First-principles data

Ba2BrFO (P3m1, no. 156) | r2SCAN+rVV10 | EFG V_zz (O) -1.46 ×10²¹ V/m² | η_Q(O) 0.00 | abs(C_Q) for O 0.907 MHz | highest nuclear quadrupole resonance frequency of oxygen 0.272 MHz | EFG V_zz (Br) 3.29 ×10²¹ V/m² | η_Q(Br) 0.00
CSZr2 MAX phase | r2SCAN meta-GGA | EFG V_zz (S) 2.54 ×10²¹ V/m² | η_Q(S) 0.00 | abs(C_Q) for S 4.26 MHz | highest nuclear quadrupole resonance frequency of sulfur 2.13 MHz